## C8H8Cl4N4Pt (Cmce)
r²SCAN+rVV10 results
zz component of the Cl electric-field-gradient tensor in its principal axis system: 29.2 ×10²¹ V/m²
Cl-site field-gradient asymmetry parameter: 0.05
magnitude of e²qQ/h at the Cl site: 57.7 MHz
highest-frequency Cl NQR line: 28.9 MHz

## ZrTe2At2 (P-1, No. 2)
r²SCAN+rVV10 results
zz component of the Zr electric-field-gradient tensor in its principal axis system: -1.80 ×10²¹ V/m²
Zr-site field-gradient asymmetry parameter: 0.60
magnitude of e²qQ/h at the Zr site: 7.66 MHz
highest-frequency Zr NQR line: 2.17 MHz

## CsHgTe2 (Cccm)
r²SCAN+rVV10 results
zz component of the Cs electric-field-gradient tensor in its principal axis system: -5.36 ×10²¹ V/m²
Cs-site field-gradient asymmetry parameter: 0.12
magnitude of e²qQ/h at the Cs site: 0.444 MHz
highest-frequency Cs NQR line: 0.095 MHz
zz component of the Te electric-field-gradient tensor in its principal axis system: 48.4 ×10²¹ V/m²
Te-site field-gradient asymmetry parameter: 0.92

## Sr(OH)I·4H2O (P-1, No. 2)
r²SCAN+rVV10 results
zz component of the Sr electric-field-gradient tensor in its principal axis system: 5.66 ×10²¹ V/m²
Sr-site field-gradient asymmetry parameter: 0.42
magnitude of e²qQ/h at the Sr site: 41.7 MHz
highest-frequency Sr NQR line: 6.86 MHz
zz component of the I electric-field-gradient tensor in its principal axis system: 6.48 ×10²¹ V/m²
I-site field-gradient asymmetry parameter: 0.91

## YCuHfS4 (Imma)
r2SCAN meta-GGA results
zz component of the Hf electric-field-gradient tensor in its principal axis system: -10.2 ×10²¹ V/m²
Hf-site field-gradient asymmetry parameter: 0.36
magnitude of e²qQ/h at the Hf site: 831 MHz
highest-frequency Hf NQR line: 176 MHz

## CsPdH3 (P63/mmc, No. 194)
r2SCAN meta-GGA results
zz component of the Cs electric-field-gradient tensor in its principal axis system: 9.00 ×10²¹ V/m²
Cs-site field-gradient asymmetry parameter: 0.00
magnitude of e²qQ/h at the Cs site: 0.746 MHz
highest-frequency Cs NQR line: 0.160 MHz
zz component of the Pd electric-field-gradient tensor in its principal axis system: -8.78 ×10²¹ V/m²
Pd-site field-gradient asymmetry parameter: 0.00

## Cs3K2CeF9 (P-3m1, No. 164)
r2SCAN meta-GGA results
zz component of the K electric-field-gradient tensor in its principal axis system: -0.43 ×10²¹ V/m²
K-site field-gradient asymmetry parameter: 0.00
magnitude of e²qQ/h at the K site: 0.630 MHz
highest-frequency K NQR line: 0.315 MHz
zz component of the Ce electric-field-gradient tensor in its principal axis system: -7.79 ×10²¹ V/m²
Ce-site field-gradient asymmetry parameter: 0.00

## Na3YPu2Se6 (C2/m, No. 12)
r²SCAN+rVV10 results
zz component of the Y electric-field-gradient tensor in its principal axis system: 0.86 ×10²¹ V/m²
Y-site field-gradient asymmetry parameter: 0.21

## K2AgVS4 (Fddd, No. 70)
r²SCAN+rVV10 results
zz component of the K electric-field-gradient tensor in its principal axis system: 0.83 ×10²¹ V/m²
K-site field-gradient asymmetry parameter: 0.32
magnitude of e²qQ/h at the K site: 1.20 MHz
highest-frequency K NQR line: 0.612 MHz
zz component of the Ag electric-field-gradient tensor in its principal axis system: -5.62 ×10²¹ V/m²
Ag-site field-gradient asymmetry parameter: 0.21

## LaNiCu2Ga (Imm2)
r2SCAN meta-GGA results
zz component of the La electric-field-gradient tensor in its principal axis system: 4.26 ×10²¹ V/m²
La-site field-gradient asymmetry parameter: 0.56
magnitude of e²qQ/h at the La site: 21.2 MHz
highest-frequency La NQR line: 4.39 MHz
zz component of the Ni electric-field-gradient tensor in its principal axis system: -2.57 ×10²¹ V/m²
Ni-site field-gradient asymmetry parameter: 0.43

## MgPt5As (P4/mmm, No. 123)
r2SCAN meta-GGA results
zz component of the Mg electric-field-gradient tensor in its principal axis system: -0.06 ×10²¹ V/m²
Mg-site field-gradient asymmetry parameter: 0.00
magnitude of e²qQ/h at the Mg site: 0.266 MHz
highest-frequency Mg NQR line: 0.080 MHz
zz component of the As electric-field-gradient tensor in its principal axis system: 4.11 ×10²¹ V/m²
As-site field-gradient asymmetry parameter: 0.00

## Tl3Cr2USe6 (C2/m)
r²SCAN+rVV10 results
zz component of the Cr electric-field-gradient tensor in its principal axis system: -0.44 ×10²¹ V/m²
Cr-site field-gradient asymmetry parameter: 0.24
magnitude of e²qQ/h at the Cr site: 1.58 MHz
highest-frequency Cr NQR line: 0.798 MHz

## Sc2TaRh5B2 (P4/mbm, No. 127)
r2SCAN meta-GGA results
zz component of the Sc electric-field-gradient tensor in its principal axis system: -0.82 ×10²¹ V/m²
Sc-site field-gradient asymmetry parameter: 0.33
magnitude of e²qQ/h at the Sc site: 4.34 MHz
highest-frequency Sc NQR line: 0.919 MHz
zz component of the Ta electric-field-gradient tensor in its principal axis system: -1.84 ×10²¹ V/m²
Ta-site field-gradient asymmetry parameter: 0.00

## Y6CuS4 (Cmcm, No. 63)
r2SCAN meta-GGA results
zz component of the Cu electric-field-gradient tensor in its principal axis system: -3.22 ×10²¹ V/m²
Cu-site field-gradient asymmetry parameter: 0.35
magnitude of e²qQ/h at the Cu site: 17.1 MHz
highest-frequency Cu NQR line: 8.74 MHz

## Cs2AgVSe4 (Fddd, No. 70)
r²SCAN+rVV10 results
zz component of the Cs electric-field-gradient tensor in its principal axis system: 1.68 ×10²¹ V/m²
Cs-site field-gradient asymmetry parameter: 0.86
magnitude of e²qQ/h at the Cs site: 0.139 MHz
highest-frequency Cs NQR line: 0.027 MHz
zz component of the Ag electric-field-gradient tensor in its principal axis system: -4.57 ×10²¹ V/m²
Ag-site field-gradient asymmetry parameter: 0.23

## LaMgZn2Ga2 (P-3m1)
r2SCAN meta-GGA results
zz component of the La electric-field-gradient tensor in its principal axis system: 1.21 ×10²¹ V/m²
La-site field-gradient asymmetry parameter: 0.00
magnitude of e²qQ/h at the La site: 6.04 MHz
highest-frequency La NQR line: 1.29 MHz
zz component of the Mg electric-field-gradient tensor in its principal axis system: -0.35 ×10²¹ V/m²
Mg-site field-gradient asymmetry parameter: 0.00